dimerized Si₀.₅Ge₀.₅(100) (2×1) with one Cl adsorbed on every dimer atom, one impact of a neutral 25 eV Xe atom, along the normal, straight-in line passing 0.53 Å from Cl (z = +2.0 Å) and 1.22 Å from Ge (z = 0), z from the top, slab at 0 K, depth convention positive below the host's highest atom by r2SCAN molecular dynamics (remark: one trajectory, not a mean) → lattice kinetic energy of the slab at time 97.4 fs 11.56 eV, lattice kinetic energy of the slab at time 255.9 fs 6.60 eV, lattice kinetic energy of the slab at time 423.9 fs 7.70 eV, lattice kinetic energy of the slab at time 546.9 fs 5.39 eV, lattice kinetic energy of the slab at time 693.9 fs 4.92 eV